We ran DFT-r2SCAN on Ca₂SmNi₂ [C2/m, No. 12] (remark: 4f moments left out) and found that its magnetic moment per atom is 0.00 Bohr magnetons per atom.
We ran DFT-r2SCAN on Y₃Cu₂Al₇ [R3̄m, No. 166] and found that its mean atomic volume is 18.3 Å³ per atom.
When La₂YRh₂ [R3̄, No. 148] is calculated with r2SCAN+rVV10, the mean atomic volume is 25.1 Å³ per atom.
We ran r2SCAN+rVV10 on ThRhSb [F4̄3m, No. 216] and found that its heat of formation is -1.16 eV atom⁻¹.
We ran VASP (PBEsol with hybrid band edges) on CuI doped to 10^16 cm⁻³ with selenium and grown at 250 °C with the anion chemical potential a fraction 0.6 of the way from the anion-poor to the anion-rich limit and found that its log10 of the p-type carrier density in 1/cm³ is 18.59, its base-10 logarithm of the compensating charge per cubic centimeter is 17.29, its log₁₀ solid solubility (cm⁻³) is 15.36 and its dopant supersaturation is 0.0334 eV.
We ran DFT-r2SCAN on Nd₃YTi₄O₁₄ [R3̄m, No. 166] (remark: 4f moments left out) and found that its magnetic moment per atom is 0.00 Bohr magnetons per atom.
We ran DFT-PBE on ThNi [Pnma, No. 62] and found that its calculated density is 11.18 g/cc, its formation energy with respect to competing phases is -46 meV per atom, its energy of cohesion is 5.97 eV atom⁻¹ and its D(E_F) is 0.87 per eV per atom.
When the GaInSb₂ structure under an imposed strain of −1.1% is calculated with VASP (HSE06, coarse mesh), the radiative recombination rate constant B is 1.03 10⁻¹⁰ cm³/s, the direct electron Auger coefficient Cn (log10) is -26.74 cm⁶/s and the height of the lowest X or L valley is 0.277 eV.
When PbZn₂SnO₆ [R3̄, No. 148] is calculated with r2SCAN+rVV10, the heat of formation is -1.51 eV atom⁻¹.
When Ag in the Rh matrix at 770 °C is calculated with our DFT code (LDA), the impurity–vacancy exchange barrier is 1.15 eV, the hopping attempt frequency is 3.61 THz, the solute diffusion activation energy is 3.92 eV and the common logarithm of the diffusion constant of the solute in cm²/sec is -20.38.
We ran DFT-r2SCAN on BaLu₂O₄ [Fd3̄m, No. 227] and found that its calculated smallest direct gap is 3.71 eV.
We ran the study of a defect in DD-RSH-CAM (on r2SCAN+rVV10's structures) on the V(Cl) defect in CdBrCl [Pna2₁, No. 33] and found that its depth of the defect donor level below the conduction band edge (DD-RSH-CAM functional) is 0.56 eV, its DD-RSH-CAM acceptor ionisation energy of the defect, measured from the valence band edge is 3.93 eV and its DD-RSH-CAM energy separation between the deepest defect level and the nearer of the VBM and CBM is 0.56 eV.